DFT results

Crystal	Space group	Case	Method	Remark	Result
HgP2(11-20) slab	P6_3/mmc	9.9 Å thick film	TM	-	vacuum work function 4.94 eV
BiInSb2Te6	-	As substituting for Te (next to 1 In and 2 Sb) in a sheet, 1 in 12	HSE06	doubtful	vacuum work function 5.35 eV
PtCl2Br2	P-1	S substituting for Br, 1 in 14	r2SCAN+D3(BJ)	-	calculated largest eigenvalue gap in the neighborhood of the Fermi level 0.645 eV; calculated occupied-unoccupied gap 0.645 eV
Ga2SiS	I-42d	-	HSE06	doubtful: two programs disagree under PBEsol	unit cell dimension c 11.26 Å; ⟨dNN⟩ 2.398 Å
MoW4Nb(010) slab	Amm2	4.7 Å thick film	r2SCAN	-	density of states within about 0.2 eV of the Fermi energy 0.642 states/eV per atom
Al5Ag7Y	C2	neutral Ag(Al) center (site 2 of 3), 26-atom supercell, elemental reference states	PET-MAD-S 1.6 (machine-learned potential)	-	energy of formation 0.34 eV
Ba2Mg17	R-3m	Ca substituting for Ba, 1 in 4	AM05	-	density of states within about 0.4 eV of the Fermi energy 0.504 states/eV per atom
BiAuO2	C2/m	neutral Va(Bi) center, supercell size: 32 atoms	r2SCAN	-	calculated largest eigenvalue gap in the neighborhood of the Fermi level 1.382 eV; calculated occupied-unoccupied gap 0.000 eV